4H-SiC, interstitial F atom next to a Sc substitutional on Si, 4H polytype, charge 0, C1 symmetry, atom: the defect's F, with 1 C and 1 Sc as neighbours by DFT-r2SCAN → on-site force constant (stiffest axis, with all other atoms held) 50.1 eV/Å², on-site force constant (middle axis, with all other atoms held) 1.93 eV/Å², on-site force constant (softest axis, with all other atoms held) 1.21 eV/Å²
wurtzite AlN (P63mc), B on Al's site next to Y on Al's site, charge +1, Cs symmetry, atom: the defect's B, with 3 N as neighbours by DFT-r2SCAN → on-site force constant (stiffest axis, with all other atoms held) 34.3 eV/Å², on-site force constant (middle axis, with all other atoms held) 27.0 eV/Å², on-site force constant (softest axis, with all other atoms held) 17.3 eV/Å²
cubic diamond (C), N at a substitutional site next to B at a substitutional site, charge -1, Cs symmetry, atom: the defect's N, with 2 C and 1 B as neighbours by DFT-r2SCAN → on-site force constant (stiffest axis, with all other atoms held) 47.4 eV/Å², on-site force constant (middle axis, with all other atoms held) 46.1 eV/Å², on-site force constant (softest axis, with all other atoms held) 27.8 eV/Å²
bixbyite Y2O3, Si substitutional on Y next to a F substitutional on O, charge -2, C1 symmetry, atom: the defect's F, with 3 Y and 3 O as neighbours by DFT-r2SCAN (remark: the structure may be metastable in r2SCAN) → on-site force constant (stiffest axis, with all other atoms held) 15.5 eV/Å², on-site force constant (middle axis, with all other atoms held) 4.11 eV/Å², on-site force constant (softest axis, with all other atoms held) 3.38 eV/Å²
theta-Al2O3, Si substitutional on Al next to a Si substitutional on Al, charge 0, Cs symmetry, atom: the other of the defect's two Si, with 4 O and 1 Si as neighbours by DFT-r2SCAN → on-site force constant (stiffest axis, with all other atoms held) 32.1 eV/Å², on-site force constant (middle axis, with all other atoms held) 28.6 eV/Å², on-site force constant (softest axis, with all other atoms held) 20.6 eV/Å²
wurtzite BeO (P63mc), B on Be's site next to B on Be's site, charge 0, C1 symmetry, atom: the defect's B with the longer distance to its nearest O, with 3 O and 1 B as neighbours by DFT-r2SCAN → on-site force constant (stiffest axis, with all other atoms held) 35.0 eV/Å², on-site force constant (middle axis, with all other atoms held) 24.9 eV/Å², on-site force constant (softest axis, with all other atoms held) 16.0 eV/Å²
C-type Sc2O3, interstitial H atom next to an Al substitutional on Sc, charge +1, C1 symmetry, atom: the defect's H, with 1 O and 1 Sc as neighbours by DFT-r2SCAN → on-site force constant (stiffest axis, with all other atoms held) 36.1 eV/Å², on-site force constant (middle axis, with all other atoms held) 4.03 eV/Å², on-site force constant (softest axis, with all other atoms held) 2.63 eV/Å², harmonic zero-point energy with H less that with D 88 meV
α-quartz GeO2, Si substitutional on Ge next to an Al substitutional on Ge, charge -1, C1 symmetry, atom: the defect's Si, with 4 O as neighbours by DFT-r2SCAN → on-site force constant (stiffest axis, with all other atoms held) 54.0 eV/Å², on-site force constant (middle axis, with all other atoms held) 43.7 eV/Å², on-site force constant (softest axis, with all other atoms held) 39.6 eV/Å²
ZrSiO4 (I41/amd), P on Si's site next to a vacancy of Si, charge 0, Cs symmetry, atom: the defect's O, with 1 O and 2 Zr as neighbours by DFT-r2SCAN → on-site force constant (stiffest axis, with all other atoms held) 45.5 eV/Å², on-site force constant (middle axis, with all other atoms held) 8.44 eV/Å², on-site force constant (softest axis, with all other atoms held) 2.80 eV/Å²
β-Ga2O3, interstitial Li atom next to a Be substitutional on Ga, charge 0, at a 4-fold site of Ga, Cs symmetry, atom: the defect's Li, with 4 O, 1 Ga and 1 Be as neighbours by DFT-r2SCAN → on-site force constant (stiffest axis, with all other atoms held) 15.9 eV/Å², on-site force constant (middle axis, with all other atoms held) 5.27 eV/Å², on-site force constant (softest axis, with all other atoms held) 3.09 eV/Å²